Simulation summary

With DFT (r2SCAN), we obtain for an O atom (bonded to 2 Ga and 1 Zn; 2.78 Å from the defect) at an O vacancy (charge +2; the missing O was bonded to 1 Ga and 2 Zn; nearest metals Zn at 2.0 Å, Zn at 2.0 Å, Ga at 2.6 Å, Ga at 2.9 Å and In at 3.7 Å) in glassy InGaZnO₄ (remark: such values missed their lab check; a learned potential made the glass; includes a lasting rearrangement of the glass) a quadrupole coupling C_Q of ¹⁷O of 4.53 MHz and a field-gradient asymmetry η of 0.79.